4H-SiC in P63mc, complex formed by a F substitutional on C and a B substitutional on Si, 4H polytype, charge +1, spin 1/2, on the hexagonal site of Si and the quasi-cubic site of C, about C1 symmetry, nucleus: C with 4 Si at 1.88 to 1.89 Å, 4.59 Å from the atom with the most spin
functional: DFT-HSE06
remark: this charge is never the stable one
principal ¹³C hyperfine coupling constant of smallest magnitude: 16.7 MHz
¹³C hyperfine tensor eigenvalue with the second-largest absolute value: 16.8 MHz
largest-magnitude principal component of the carbon-13 HFC tensor: 20.6 MHz
core-polarization correction to the ¹³C Fermi-contact hyperfine coupling: -0.98 MHz

C in Fd-3m, Ge on C's site next to S on C's site, charge -1, spin 1/2, about Cs symmetry, nucleus: C with 4 C at 1.53 to 1.55 Å, 2.36 Å from the atom with the most spin, mean of 2 alike
functional: DFT-HSE06
principal ¹³C hyperfine coupling constant of smallest magnitude: 24.7 MHz
¹³C hyperfine tensor eigenvalue with the second-largest absolute value: 24.9 MHz
largest-magnitude principal component of the carbon-13 HFC tensor: 28.5 MHz
core-polarization correction to the ¹³C Fermi-contact hyperfine coupling: -0.34 MHz